Computed values

Formula  Case  Functional  Remark  Result
amorphous In-Zn oxide (In:Zn = 1:1)  O atom (bonded to 4 In at 2.09 to 2.26 Å), defect-free, quenched sample 4  HSE06 on r2SCAN geometries  such values missed their lab check; a learned potential made the glass  quadrupole coupling C_Q of ¹⁷O -3.27 MHz
a 6-atom Co cluster on bare Si(100), with buckled dimers (p(2×2))  -  r2SCAN+rVV10  this method missed its lab check; reactions weren't searched for, so a lower one may exist  energy of a form that breaks surface bonds, relative to the lowest intact form -1.31 eV